Calculated properties

1. TaPd8Al2 (space group C2/m): r2SCAN 5d orbital population per Ta atom (occupied states) 3.6, Ta 5d-band center vs. E$_{F}$ (occupied states) -3.14 eV, 4d orbital population per Pd atom (occupied states) 9.3, Pd 4d-band center vs. E$_{F}$ (occupied states) -3.21 eV, 3p orbital population per Al atom (occupied states) 2.1, Al 3p-band center vs. E$_{F}$ (occupied states) -3.83 eV
2. monoclinic Rh$_{5}$CuIn$_{6}$ (space group P2/m): r2SCAN 4d orbital population per Rh atom (occupied states) 8.5, Rh 4d-band center vs. E$_{F}$ (occupied states) -2.48 eV, 3d orbital population per Cu atom (occupied states) 9.8, Cu 3d-band center vs. E$_{F}$ (occupied states) -3.45 eV, 5s orbital population per In atom (occupied states) 1.0, In 5s-band center vs. E$_{F}$ (occupied states) -6.95 eV
3. monoclinic Pb$_{2}$YbSbO$_{6}$ (space group C2/m): r2SCAN 4f orbital population per Yb atom (occupied states) 13, centre of gravity of the occupied Yb 4f states with respect to the top of the valence band -1.40 eV, 5s orbital population per Sb atom (occupied states) 0.7, centre of gravity of the occupied Sb 5s states with respect to the top of the valence band -7.99 eV, 5p orbital population per Sb atom (occupied states) 1.1, centre of gravity of the occupied Sb 5p states with respect to the top of the valence band -4.74 eV
4. Sc4Zn2In5 (space group P2/m): r2SCAN 5p orbital population per In atom (occupied states) 2.4, In 5p-band center vs. E$_{F}$ (occupied states) -2.72 eV
5. monoclinic Ti$_{4}$Nb$_{2}$Ge$_{3}$C$_{3}$ (space group C2/c): r2SCAN 3d orbital population per Ti atom (occupied states) 2.9, Ti 3d-band center vs. E$_{F}$ (occupied states) -2.77 eV, 4d orbital population per Nb atom (occupied states) 4.1, Nb 4d-band center vs. E$_{F}$ (occupied states) -3.42 eV, 4s orbital population per Ge atom (occupied states) 1.4, Ge 4s-band center vs. E$_{F}$ (occupied states) -8.93 eV
6. La4N2S (space group C2/m): r2SCAN 5d orbital population per La atom (occupied states) 1.8, La 5d-band center vs. E$_{F}$ (occupied states) -2.21 eV, 4f orbital population per La atom (occupied states) 0.2, La 4f-band center vs. E$_{F}$ (occupied states) -2.38 eV, 2p orbital population per N atom (occupied states) 3.9, N 2p-band center vs. E$_{F}$ (occupied states) -3.08 eV
7. Cs4PbCl6 (space group R-3c): r2SCAN+rVV10 5p orbital population per Cs atom (occupied states) 6.0, centre of gravity of the occupied Cs 5p states with respect to the top of the valence band -6.67 eV, 6s orbital population per Pb atom (occupied states) 1.9, centre of gravity of the occupied Pb 6s states with respect to the top of the valence band -5.77 eV, 6p orbital population per Pb atom (occupied states) 1.3, 3p orbital population per Cl atom (occupied states) 5.7
8. hexagonal La$_{2}$BiAs (space group P6$_{3}$/mmc): r2SCAN+rVV10 5d orbital population per La atom (occupied states) 1.9, 4f orbital population per La atom (occupied states) 0.2, La 4f-band center vs. E$_{F}$ (occupied states) -1.33 eV, 6s orbital population per Bi atom (occupied states) 1.6, Bi 6s-band center vs. E$_{F}$ (occupied states) -9.97 eV, 6p orbital population per Bi atom (occupied states) 3.7